Simulation summary

DD-PBE0 on HSE06 geometries predicts that a complex of hafnium-site calcium and oxygen-site sulfur (Ca_Hf–S_O) in monoclinic HfO₂ (P2₁/c, monoclinic) (charge -1, spin 1/2, on the O site with 3 Hf at a mean 2.08 Å, about C1 symmetry, nucleus: Hf with 7 O at 2.05 to 2.25 Å and 1 S at 2.75 Å, 2.75 Å from the atom with the most spin) (remark: this charge is never the stable one; the isotropic part lacks core polarization) has an isotropic ¹⁷⁷Hf hyperfine coupling a of -10.9 MHz and an axial ¹⁷⁷Hf hyperfine coupling b (A∥ = a + 2b) of 0.31 MHz.